Computed values

monoclinic La2Rh2In3 (space group #12), gallium-for-indium substitution (next to 2 In, 6 La and 4 Rh), dopant: Ga, 16.7% / HSE / density of states within about 0.4 eV of the Fermi level: 0.511 states/eV per atom
monoclinic ordered In0.2Ga0.6Al0.2Sb (010) surface (space group #8), 4.4 Å thick film / HISS+SOC / electron affinity: 3.69 eV
monoclinic AuAlS2 (001) surface (space group #15), 8.8 Å thick film / HSE / surface energy: 0.29 J/m2
orthorhombic LaCrS3 (001) surface (space group #62), 13.0 Å thick film / r²SCAN / largest spin moment on one atom: 2.937 μB
monoclinic MgWO4 (space group #15), two-dimensional crystal, N = 2 layers / rev-vdW-DF2 / hole mass (harmonic mean over directions): 1.050 m_e
monoclinic Ba2LaNbO6 (space group #12) / GGA-PBEsol / lattice constant a: 10.43 Å / lattice constant b: 6.040 Å / lattice constant c: 6.132 Å
trigonal V2CS2 (space group #164), two-dimensional crystal, N = 2 layers / rMS-RPBEl / work function: 5.33 eV
trigonal SrSiBi2O8 (space group #147) / WC / energy of formation: -1.49 eV/atom
trigonal KNiRhCl6 (space group #149), neutral native nickel interstitial, 27 atoms/cell / GGA-PBEsol / largest shift of a host atom: 0.631 Å
monoclinic CrAsS4 (space group #12) / optB88-vdW (remark: doubtful: the gap is so narrow that the bands may be crossed or inverted) / calculated band gap: 0.14 eV
trigonal LiNbO3, boron-for-lithium substitution, 1 out of 8 / MACE-MPA-0 (machine-learned potential) / substitution energy: 0.48 eV
triclinic ordered ReS0.5Se0.5Te (space group #2), two-dimensional crystal, 1-layer / r2SCAN+D3(BJ) / ionization energy: 5.14 eV
3R-CaGe2 (11-20) surface (space group #166), 5.9 Å thick film / GGA-PBEsol / work function: 3.64 eV
rhombohedral Ba2MgAu6Si (space group #166) / optPBE-vdW / density of states within about 0.4 eV of the Fermi level: 0.401 states/eV per atom
monoclinic Nb4VC5 (space group #12), sulfur-for-carbon substitution (next to 4 Nb and 2 V), 1 out of 15 / vdW-DF3-opt2 (remark: doubtful: it includes the strain energy of another functional's geometry) / substitution energy: -0.19 eV
tetragonal Cs3CoCl5 (space group #140) / HSE / calculated widest gap near the Fermi level: 4.660 eV / calculated gap between filled and empty levels: 4.660 eV / largest spin moment on one atom: 2.631 μB; vs lab value: ordered moment = 3.2 μB (tetragonal, for Co, neutron diffraction)
chalcopyrite ZnSnN2 / GGA-PBEsol / volume: 13.4 Å³/atom
Cs2MnF2Cl4 (space group I4/mmm) / r²SCAN / lattice constant a: 6.941 Å / lattice constant c: 10.38 Å
rhombohedral Al7P4Sb3 (space group #146), neutral antisite phosphorus on the antimony sublattice, 42 atoms/cell / HSE / calculated widest gap near the Fermi level: 1.881 eV / calculated gap between filled and empty levels: 1.881 eV
trigonal ZrNbTe4 (space group #164), neutral hydrogen interstitial defect, 24 atoms/cell / rVV10 / density of states within about 0.4 eV of the Fermi level: 0.487 states/eV per atom
Ba4CaZn, (101)-oriented film, with a thickness of about 8 Å, orientation given in the ordered crystal's own axes / v2-sregTM / work function: 2.44 eV
Zr4GaPN2 (space group P-6m2), (11-20) surface, 8.3 Å film / GGA-PBEsol / work function: 3.18 eV
monoclinic MnFe3PdNi (space group #6) / HSE / density of states within about 0.4 eV of the Fermi level: 0.330 states/eV per atom / spin polarisation near the Fermi level: -29.26 %
Bi3SbAsSe2 (space group P-1) / DFT-LDA (remark: doubtful: it includes the strain energy of another functional's geometry) / energy of mixing from Bi3Sb2Se2 and Bi3As2Se2 in the C2/m structure: 5.742 meV/atom